According to r2SCAN, rhombohedral Ta2Nb2WC5 (R-3m) (+2% biaxial strain in the (0001) plane) (remark: doubtful: the k-mesh, or the interpolation on it, may be too coarse) has a density of states within about 0.2 eV of the Fermi energy of 0.374 states/eV per atom.
At the PBEsol level, IrPdSi2 (Pmn21) shows a density of states within about 0.2 eV of the Fermi energy of 0.188 states/eV per atom.
At the GFN1-xTB (tight binding) level, a freestanding sheet of niobium disulfide shows a density of states within about 0.2 eV of the Fermi energy of 1.478 states/eV per atom and an average in-plane Young's modulus of the sheet of 49.09 N/m.
At the PBEsol level, orthorhombic Pb2SbVO6 (Amm2) (+2% uniaxial strain along [010], other dimensions held) shows a density of states within about 0.2 eV of the Fermi energy of 0.340 states/eV per atom, a spin polarisation in the vicinity of the Fermi level of 84.99 %, a largest local magnetic moment (spin contribution) of 1.318 Bohr magnetons, an energy relative to the unstrained structure of 3.170 meV atom⁻¹ and a uniaxial stress (+ tensile, − compressive) of 4.114 GPa.
According to PBE, trigonal ZrTaNb2N4 (P3m1) (+2.4% biaxial strain in the (0001) plane) has a density of states within about 0.2 eV of the Fermi energy of 0.269 states/eV per atom.
At the PBEsol level, trigonal SbNbS4 (P3m1) shows a density of states within about 0.2 eV of the Fermi energy of 0.598 states/eV per atom.
At the PBE level, cubic CoCuAl2 (Fm-3m) shows a density of states within about 0.2 eV of the Fermi energy of 0.539 states/eV per atom, an average band velocity magnitude at E_F of 5.366 10⁵ m/s, a directionally averaged bare plasma frequency of 6.062 eV and a ρ × λ (directional average) of 8.032 10⁻¹⁶ Ω m².
According to vdW-DF-C09, orthorhombic HfMoNbN3 (Imm2) (remark: doubtful: the average over energy may be far from the value at the Fermi level itself, and can even change the other way) has a density of states within about 0.2 eV of the Fermi energy of 0.327 states/eV per atom.